PBEsol gives Nb substituting for Al in B2 RhAl in Pm-3m (1 in 16) a density of states within about 0.4 eV of the Fermi level of 0.471 states/eV per atom.
SevenNet-0 (machine-learned potential) gives a neutral Pd vacancy in Sc4Pd2AuAg in R-3m (32-atom cell, from the pure elements) a formation energy of 2.0 eV.
PET-MAD-S 1.6 (machine-learned potential) gives hexagonal Pd5Zn in #189 an elastic constant C44 of 31.24 GPa, a Poisson's ratio (Hill average) of 0.397, a longitudinal speed of sound in a polycrystal of 4.343 km/s, a transverse speed of sound in a polycrystal of 1.795 km/s and an elastic Debye temperature of 247.1 K.
Experimentally, SiO2 (quartz, P3121) has a mean surface energy of 0.78 J/m² (powder). MACE-MPA-0 (machine-learned potential) gives the (0001) surface of α-quartz SiO2 in P3221 (7.3 Å film) a surface energy of 2.2 J/m².
DD-RSH-CAM gives a substitutional lead impurity at the bismuth site in rhombohedral CsBiSe2 in #166 (1 in 7) a computed widest gap near the Fermi level of 0.861 eV, a computed gap between filled and empty levels of 0.684 eV, a net spin moment of the cell of 1 μB and a largest spin moment on one atom of 0.136 μB.
HSE12s gives a (110) slab of monoclinic PbCO2Cl in #12 (12.4 Å film) a computed smallest direct gap of 4.775 eV.
PBEsol gives monoclinic Pt3Ni5GeSi3 in #6 a density of states within about 0.4 eV of the Fermi level of 0.254 states/eV per atom.
PBEsol gives rhombohedral Pt2NiAl4 in #166 an elastic constant C33 of 257.4 GPa, an elastic constant C44 of 36.74 GPa, a Poisson's ratio (Hill average) of 0.391, a longitudinal speed of sound in a polycrystal of 4.895 km/s, a transverse speed of sound in a polycrystal of 2.073 km/s and an elastic Debye temperature of 284.7 K.
r²SCAN+rVV10 gives a substitutional platinum impurity at the copper site in orthorhombic AgCu2PS4 in #31 (1 in 8) a net spin moment of the cell of 1 μB and a largest spin moment on one atom of 0.349 μB.
WC predicts that the (001) surface of Pd7Cu4In in P-1 (6.6 Å film) (remark: doubtful) has a work function of 5.0 eV.
LDA predicts that a (100) slab of monoclinic Zn4Ga5Al2 in #12 (10.4 Å film) has a work function of 4.2 eV.
r2SCAN gives a (100) slab of tetragonal Rb2NiCl5 in #107 (17.6 Å film) a net magnetic moment of 0.1 μB per atom.
HSE06 gives a substitutional molybdenum impurity at the titanium site in tetragonal HfZrTi2N4 in #123 (1 in 8) a density of states within about 0.4 eV of the Fermi level of 0.350 states/eV per atom.
rVV10 gives GeBi2S2Te2 in R3m a computed smallest direct gap of 0.622 eV.
r²SCAN+rVV10 gives W substituting for Cr in SrCrO4 in I41/a (1 in 4) a substitution energy of -1.9 eV.
GAM predicts that a (010) slab of monoclinic Ge3Te4 in #12 (9.9 Å film) has a density of states within about 0.2 eV of the Fermi level of 0.277 states/eV per atom.